Crystal, Space group, System, Theory, Ionization energy [eV]
hexagonal LaBr3, P63/m, "(0001) surface, 6.7 Å film", sX-LDA, 7.33
SnGe2 (001) surface, No. 141, "d_slab = 4.5 Å, hydrogen termination", DFT (LDA), 5.10